{"compound": "Rb2CuTaSe4", "space_group": "Fddd", "system": "(010) surface, 10.4 Å film", "method": "HISS", "EA [eV]": 2.94}
{"compound": "hexagonal intermetallic Nb5Ga4", "space_group": "P63/mcm", "system": "Si-for-Ga substitution (9-fold site), site fraction 1/16", "method": "DFT (r2SCAN)", "ΔE_sub [eV]": -0.61}
{"compound": "cubic magnesium nickel antimonide MgNi2Sb", "space_group": "Fm-3m", "system": "(110) surface plane, d_slab = 10.8 Å", "method": "DFT (r2SCAN)", "density of states within about 0.2 eV of the Fermi energy [states/eV per atom]": 0.522}
{"compound": "delafossite InCuO2", "space_group": "R-3m", "system": "W-for-Cu substitution, site fraction 1/7", "method": "hybrid DFT (HSE06)", "remark": "doubtful: it includes the strain energy of another functional's geometry", "ΔE_sub [eV]": 4.01}
{"compound": "monoclinic ScIBr", "space_group": "P21/m", "method": "r²SCAN+D3(BJ)", "a-axis lattice constant [angstrom]": 6.681, "unit cell dimension b [angstrom]": 3.896, "c [angstrom]": 6.896, "ρ [g cm⁻³]": 4.660, "mean nearest-neighbour distance [angstrom]": 2.780, "β (conventional cell) [degrees]": 91.29}
{"compound": "tetragonal magnesium scandium selenide Mg4ScSe5", "space_group": "I4/mmm", "method": "TM", "density of states within about 0.4 eV of the Fermi energy [states/eV per atom]": 0.233}
{"compound": "monoclinic magnesium manganese selenide Mg2MnSe3", "space_group": "Cm", "system": "neutral vacancy on the Se sublattice (next to 2 Mg and 2 Mn), calculated in a cell of 30 atoms", "method": "PBEsol+DMFT", "remark": "not the ground state", "largest lasting magnetic moment of any d shell in the paramagnetic regime [μB]": 4.862, "max. d-shell μ_inst [μB]": 4.877}
{"compound": "monoclinic sodium neptunium oxide Na5NpO6", "space_group": "C2/m", "method": "HLE17", "calculated maximum gap around the Fermi energy [eV]": 1.028, "calculated gap between the highest occupied and lowest unoccupied levels [eV]": 1.028}
{"compound": "LaBrI2", "space_group": "P21/m", "system": "(001) surface, 15.0 Å film", "method": "SOGGA", "ionization potential [eV]": 6.43}
{"compound": "Sr2IrZn", "space_group": "R3m", "system": "neutral Ir-on-Zn antisite, 28-atom cell, from the pure elements", "method": "MACE-MPA-0 (machine-learned potential)", "energy of formation [eV]": 0.29}
{"compound": "monoclinic titanium niobium sulfide TiNbS4", "space_group": "P2/m", "method": "optPBE-vdW", "atomic volume [Å^3/atom]": 20.0}
{"compound": "PdNb2Se6", "space_group": "C2/m", "system": "neutral Nb interstitial, 27-atom cell, from the pure elements", "method": "rVV10", "energy of formation [eV]": 0.55}
{"compound": "Y3PBi2", "space_group": "P-3m1", "system": "neutral Y vacancy (next to 3 Bi and 3 P), 24-atom cell", "method": "vdW-DF-cx", "density of states within about 0.4 eV of the Fermi energy [states/eV per atom]": 0.375}
{"compound": "Te4O9", "space_group": "R-3", "system": "Mg substituting for Te (6-fold site), 1 in 8", "method": "r²SCAN+rVV10", "M_tot per cell [μB]": 4.001, "largest atomic spin magnetic moment [μB]": 0.347}
{"compound": "La2Pt3NiIn2", "space_group": "P3m1", "system": "(11-20) surface, 9.1 Å film", "method": "r²SCAN+rVV10", "work function Φ [eV]": 3.63}
{"compound": "monoclinic InSnS2Br", "space_group": "P21/m", "system": "isolated sheet, 2 layers thick", "method": "DFT (LDA)", "calculated band gap Eg [eV]": 1.34}
{"compound": "tetragonal intermetallic CaRh2Al2", "space_group": "P4/mbm", "system": "(100) surface plane, d_slab = 7.4 Å", "method": "DFT-PBEsol", "density of states within about 0.2 eV of the Fermi energy [states/eV per atom]": 0.465}
{"compound": "monoclinic intermetallic Y2PdGa", "space_group": "P21/m", "system": "Cu-for-Pd substitution, site fraction 1/8", "method": "DFT (r2SCAN)", "a-axis lattice constant [angstrom]": 5.929, "unit cell dimension b [angstrom]": 4.477, "c [angstrom]": 7.481, "average nearest-neighbor distance at the 9-coordinate dopant site [angstrom]": 2.963, "relative change in volume per atom [%]": -0.122}
{"compound": "tetragonal intermetallic Nb5MoSn2", "space_group": "P-4m2", "system": "neutral vacancy on the Sn sublattice, 32-atom supercell, elemental reference states", "method": "DFT-PBEsol", "energy of formation [eV]": 4.85}
{"compound": "trigonal Pt5SSe9", "space_group": "P3m1", "system": "neutral vacancy on the Se sublattice (site 1 of 9), calculated in a cell of 45 atoms", "method": "r²SCAN+D3(BJ)", "mean radial displacement of the defect's first coordination shell (positive outward) [angstrom]": -0.009, "maximum atomic displacement in the host lattice [angstrom]": 0.141}
{"compound": "tetragonal vanadium phosphide VP", "space_group": "I41md", "method": "DFT (r2SCAN)", "a-axis lattice constant [angstrom]": 3.155, "c [angstrom]": 10.58, "ρ [g cm⁻³]": 5.163, "mean nearest-neighbour distance [angstrom]": 2.375, "minimum distance between any two atoms [angstrom]": 2.375, "observed": "VP (NiAs type, P63/mmc): density = 4.7 g/cm³ (298 K)"}
{"compound": "orthorhombic gold indium telluride AuInTe2", "space_group": "Pccm", "system": "isolated sheet, thickness 1 layer", "method": "PBEsol+D4", "cleavage energy [J/m²]": 0.49}
{"compound": "scheelite-type VYO4", "space_group": "I41/a", "system": "Cu-for-vanadium substitution, site fraction 1/4", "method": "WC", "M_tot per cell [μB]": 4.002, "largest atomic spin magnetic moment [μB]": 0.933}
{"compound": "Rh2Pt4In3Sn5", "space_group": "Pm", "method": "DFT (r2SCAN)", "density of states within about 0.4 eV of the Fermi energy [states/eV per atom]": 0.356, "ΔE_mix vs. R-3m RhPt2Sn4 and R-3m RhPt2In4 [meV per atom]": -27.47}
{"compound": "tetragonal beryllium cadmium selenide BeCdSe2", "space_group": "P-4m2", "system": "neutral interstitial F, calculated in a cell of 32 atoms", "method": "DFT (r2SCAN)", "maximum atomic displacement in the host lattice [angstrom]": 0.969}
{"compound": "orthorhombic IrAsTe", "space_group": "Pca21", "system": "(010) surface plane, d_slab = 6.2 Å", "method": "DFT-PBEsol", "calculated minimum vertical band gap [eV]": 0.689}
{"compound": "chalcopyrite ZnGeAs2", "space_group": "I-42d", "system": "Ni substituting for Zn, 10% Ni", "method": "LC-ωPBE", "remark": "doubtful: a hybrid seldom loses a moment, so this one has probably kept a false state from its start", "calculated maximum gap around the Fermi energy [eV]": 3.736, "calculated gap between the highest occupied and lowest unoccupied levels [eV]": 3.736, "M_tot per cell [μB]": 0.002, "largest atomic spin magnetic moment [μB]": 0.195, "observed": "undoped ZnGeAs2 (chalcopyrite, I-42d): band gap = 1.16 eV"}
{"compound": "cubic barium aluminum tantalum oxide Ba2AlTaO6", "space_group": "Fm-3m", "system": "Ir-for-Ta substitution, site fraction 1/4", "method": "DFT (r2SCAN)", "a-axis lattice constant [angstrom]": 7.957, "average nearest-neighbor distance at the 6-coordinate dopant site [angstrom]": 1.999, "relative change in volume per atom [%]": -0.618}
{"compound": "tetragonal intermetallic FeRhNi2", "space_group": "I4/mmm", "method": "DFT (LDA)", "remark": "doubtful: it includes the strain energy of another functional's geometry", "heat of formation [eV/atom]": 0.02}
{"compound": "BaMoW2Se3", "space_group": "P21/m", "method": "DFT (LDA)", "density of states within about 0.4 eV of the Fermi energy [states/eV per atom]": 0.435}
{"compound": "monoclinic titanium vanadium carbide Ti2VC2", "space_group": "C2/m", "method": "DFT-PBEsol", "bulk modulus K [GPa]": 204}
{"compound": "ZrTiMoCu", "space_group": "F-43m", "system": "Mn substituting for Ti, 1 in 8", "method": "optB86b-vdW", "remark": "doubtful: it includes the strain energy of another functional's geometry", "ΔE_sub [eV]": 1.13}